## Al1 In2 N3 (space group R3), neutral Al-site vacancy (site 2 of 2), supercell size: 24 atoms
r2SCAN results
net spin moment of the cell: 3 μB
largest spin moment on one atom: 0.634 μB

## Sc10Sn3Sb3 (space group P-62m), neutral Sb vacancy, 32-atom cell
r2SCAN results
mean outward shift of the defect site's first shell of neighbours: -0.011 Å
largest shift of a host atom: 0.099 Å